formula  symmetry  system  functional  strain-induced change in total energy [meV/atom]  average in-plane normal stress (+ tensile, − compressive) [GPa]
SiGe$_{3}$  R3m  (0001)-plane biaxial strain: -3%  r²SCAN  25.84  -6.601
Nb-Pt compound NbPt$_{2}$  Immm  (001)-plane biaxial strain: -1.6%  PET-MAD-S 1.6 (machine-learned potential)  9.466  -6.141